First-principles data

formula	symmetry	system	theory	remark	E_f [eV]
Cd4SSe2Te	R3m	neutral vacancy on the Cd sublattice (VCd) (next to 3 S and 1 Se), 32-atom cell, from the pure elements	r2SCAN	-	3.64
CuGaSiSe4	I-4	neutral Li in an interstitial position (Li(i)), 35-atom cell, from the pure elements	GAM	-	-0.06
Ba2ScTaO6	Amm2	neutral Ta self-interstitial (Ta(i)), 30-atom cell, from the pure elements	MACE-MPA-0 (machine-learned potential)	-	7.02
ordered Mg0.25Cd0.75O	Cmmm	neutral vacancy on the Mg sublattice (VMg), 32-atom cell, from the pure elements	PBEsol	-	6.60
C15 YbPt2	-	neutral vacancy on the Yb sublattice (VYb), 24-atom cell, Yb-rich	revTPSS	doubtful: it includes the strain energy of another functional's geometry	3.69
LiCaAs	P4/nmm	neutral As-on-Li antisite (AsLi), 24-atom cell, from the pure elements	PET-OMat-S (machine-learned potential)	-	2.48
PbFe2P4O14	P-1	neutral O vacancy (site 5 of 7), 42-atom cell, from the pure elements	HSE06	not the ground state	4.32
Sn3Si4C3	P1	neutral Si vacancy (site 3 of 4), 30-atom cell, from the pure elements	r²SCAN+D3(BJ)-ATM	doubtful: a label or description may not fit the structure that was computed	0.05
rubidium nickel tribromide (RbNiBr3)	P63/mmc	neutral vacancy on the Ni sublattice (VNi), 30-atom cell, from the pure elements	SCAN+rVV10	not the ground state; doubtful: it includes the strain energy of another functional's geometry	3.25
MgPb6S7	P-1	neutral Li in an interstitial position (Li(i)), 28-atom cell, from the pure elements	HSE06	doubtful: it includes the strain energy of another functional's geometry	-0.05
PdRh2Se4	I41/amd	neutral vacancy on the Pd sublattice (VPd), 28-atom cell, from the pure elements	r2SCAN	-	0.88
Sc3ZrCo8	R3m	neutral Sc vacancy (next to 12 Co, 3 Sc and 1 Zr), 36-atom cell, from the pure elements	PBEsol	-	2.91
Hg2TeBr3	P21/c	neutral Te-on-Hg antisite (TeHg) (4-fold site), 24-atom cell, from the pure elements	r²SCAN+rVV10	doubtful: it includes the strain energy of another functional's geometry	1.36
Al5N4P	I-4m2	neutral N self-interstitial (N(i)), 50-atom cell, from the pure elements	r²SCAN+rVV10	-	-0.18
BaAu2O2	I41/amd	neutral vacancy on the Au sublattice (VAu), 30-atom cell, from the pure elements	optB86b-vdW	doubtful: it includes the strain energy of another functional's geometry	0.76
GeSi4C4Sn	Cm	neutral C-on-Si antisite (CSi) (4-fold site), 30-atom cell, from the pure elements	r2SCAN	-	4.16